{"compound": "quartz (silica)", "space_group": "P3₂21", "system": "complex of Ga replacing Si and S replacing O (Ga_{Si}–S_{O}), charge state -1", "method": "r²SCAN", "Q_O (Bader, single atom at r = 2.3 Å from the defect centre) [e]": -1.50, "Q_O (Bader, single atom at r = 2.4 Å from the defect centre) [e]": -1.50, "Q_O (Bader, single atom at r = 2.5 Å from the defect centre) [e]": -1.49, "Q_Si (Bader, single atom at r = 2.6 Å from the defect centre) [e]": 3.14, "Q_O (Bader, single atom at r = 3.1 Å from the defect centre) [e]": -1.63, "Q_Si (Bader, single atom at r = 3.2 Å from the defect centre) [e]": 3.24}
{"compound": "bare monoclinic HfO2(-111)", "system": "surface O atom (bonded to N of the adsorbate; 2.2 Å above the adsorbate-free surface's top heavy atom) beside reacted NF3 (split into NO (with O from the slab, with no bond to the surface) and 3 × F (on Hf)), coverage 0.76 per nm²", "method": "r²SCAN on r²SCAN+rVV10 geometries", "remark": "other products may be lower; less sure, as electrons probably drifted into a level that the hole pulls down", "q_Bader(O) with the core hole (hole charge included) [e]": -0.41}
{"compound": "α-alumina", "space_group": "R3̄c", "system": "Be replacing Al (Be_{Al}), charge -1, atom: O with 1 Be at 1.63 Å and 3 Al at 1.85 to 1.97 Å, 1.6 Å from the defect", "method": "r²SCAN", "O Bader charge q (ground state) [e]": -1.69, "change in O Bader charge relative to the perfect crystal [e]": -0.02}